Computed values

- C on the Si site at the (011) twin boundary in C54 TiSi2, most stable site, one solute atom per 1.13 nm², with a the shortest axis and c the longest: r2SCAN shortest C–Si interatomic distance involving the solute 1.92 Å, shortest C–Ti interatomic distance involving the solute 2.41 Å, Bader charge of the C solute -1.86 e, carbon solute atomic volume from Voronoi analysis 12.6 Å³
- alpha-GaN, Sb_Ga defect, total spin moment of 0 μB in the +2 charge state and 1 μB in the +1 charge state: DD-r2SCAN (remark: such barriers missed their lab check, and real ones can be far lower) classical hole capture barrier at charge +1 from the configuration coordinate diagram 0.99 eV
- P21/c HfO2 containing clusters of neighboring substitutional Ce atoms at an overall cation fraction of 12.5%, σ = 0, Hf28Ce4O64 supercell: LDA smallest of the three pseudocubic lattice parameters 5.109 Å, intermediate pseudocubic lattice parameter 5.185 Å, longest edge of the pseudocubic cell 5.256 Å
- beta-Si3N4, O_N defect, on N bonded to 3 Si at 1.73 Å on average, magnetization 0 μB per cell at charge +1 and 1 μB per cell at charge 0: HSE06 + one-dimensional multiphonon theory (remark: one charge is never the lowest (negative U); one vibration describes it poorly; from an extrapolated curve; other routes probably dominate; such values missed their lab check badly, and real capture can be far faster) direct multiphonon electron capture cross-section at 300 K, charge state +1 1.7e-18 cm², direct multiphonon electron capture cross-section at 150 K, charge state +1 2e-22 cm², direct multiphonon electron capture cross-section at 450 K, charge state +1 5.3e-17 cm², direct multiphonon rate coefficient for electron capture at T = 300 K into the defect with initial charge q = +1 2.4e-11 cm³/s, activation energy of the electron capture cross-section near 300 K, charge state +1 0.26 eV
- W(CO)6 on the bare (101) surface of anatase TiO2, not dissociated, surface concentration 0.86E14 cm-2: r2SCAN+rVV10 min. d(O–Ti), adsorbate O to surface Ti 2.57 Å, largest-magnitude change in W-C bond length on adsorption (signed) -0.024 Å
- the reaction MoO2I2(g) + 3 CH3CH(CH3)OH(g) → Mo(s) + 3 CH3C(CH3)O(g) + 2 H2O(g) + 2 HI(g): rev-vdW-DF2 (remark: this method missed its lab check, putting depositions too far uphill) electronic reaction energy ΔEr 2.78 eV, reaction free energy ΔG(T = 200 °C, pi = 1 bar for each gas) 0.11 eV, reaction free energy ΔG(T = 300 °C, pi = 1 bar for each gas) -0.36 eV, reaction free energy ΔG(T = 400 °C, pi = 1 bar for each gas) -0.82 eV
- [Au(NH3)2]⁺ dissolved in water, linear coordination, spin singlet: ωB97M-V/SMD//B3LYP-D4 with 12 explicit outer waters total IAO charge on the outer water molecules 0.13 e
- intermetallic ZrAl (Cmcm, #63), V_Zr defect: RPBE (remark: the same calculation in r2SCAN missed its lab check on diffusion in compounds; its lowest form is Al vacancy plus Al on Zr's site) effective E_f of the defect in stoichiometric material at 300 °C 2.64 eV